orthorhombic Sr4PtPd5P6 [Immm] was studied in GGA-PBEsol, where its mean density of states in a window of roughly ±0.4 eV centred on EF equals 0.366 states/eV per atom.
A germanium-for-arsenic substitution (Ge_As) in tetragonal ErPdAsP [P4/nmm] (25% Ge doping) was studied in GGA-PBEsol, where its mean density of states in a window of roughly ±0.4 eV centred on EF equals 1.494 states/eV per atom, its spin polarization near EF equals -57.88 %, its cell spin magnetic moment equals 9.914 Bohr magnetons and its largest atomic spin magnetic moment equals 2.579 Bohr magnetons.
Ta substituting for Ni in Ni3C [R-3c] (16.7% Ta) was studied in r²SCAN (remark: doubtful: the average over energy may be far from the value at the Fermi level itself, and can even change the other way), where its mean density of states in a window of roughly ±0.4 eV centred on EF equals 0.539 states/eV per atom.
Within GGA-PBEsol, a 2D sheet of TiSn2TaS8 is found to have a mean density of states in a window of roughly ±0.4 eV centred on EF of 0.231 states/eV per atom.
Within r2SCAN+rVV10, a neutral Mn vacancy in MnIr2Co [P4/mmm] (32-atom cell) is found to have a mean density of states in a window of roughly ±0.4 eV centred on EF of 1.059 states/eV per atom, a spin polarization near EF of 11.36 %, a cell spin magnetic moment of 36.91 Bohr magnetons and a largest atomic spin magnetic moment of 3.433 Bohr magnetons.
Within GGA-PBEsol, tetragonal Pd6CuGa [P4/mmm] is found to have a mean density of states in a window of roughly ±0.4 eV centred on EF of 0.893 states/eV per atom.
Within HSE06, neutral antisite silver on the aluminum sublattice (Ag_Al) in cubic ScAgCuAl [F-43m] (periodic cell with 32 atoms) is found to have a mean density of states in a window of roughly ±0.4 eV centred on EF of 0.345 states/eV per atom.
Within r²SCAN, rhombohedral Cr3Se8 [R-3] is found to have a mean density of states in a window of roughly ±0.4 eV centred on EF of 0.106 states/eV per atom, a spin polarization near EF of -36.88 % and a largest atomic spin magnetic moment of 2.984 Bohr magnetons.
Within HISS, a silver-for-platinum substitution (Ag_Pt) in trigonal Pt2ZnGa2 [P-3m1] (8.33% Ag doping) is found to have a mean density of states in a window of roughly ±0.4 eV centred on EF of 0.230 states/eV per atom.
Within LDA, triclinic Sn2Ge5 [P-1] is found to have a mean density of states in a window of roughly ±0.4 eV centred on EF of 0.065 states/eV per atom.
Ti substituting for V (next to 4 Al, 1 Mn and 9 V) in V4MnAl [P4/mmm] (1 in 16) was studied in r2SCAN+SOC, where its mean density of states in a window of roughly ±0.4 eV centred on EF equals 0.999 states/eV per atom.
HfNb2Cr2N5 [R3m] was studied in OFR2 (remark: doubtful: the cells may differ in a second way, such as a distortion that only some of them made, so their differences needn't come from the stated change), where its mean density of states in a window of roughly ±0.4 eV centred on EF equals 0.418 states/eV per atom and its spin polarization near EF equals 11.02 %.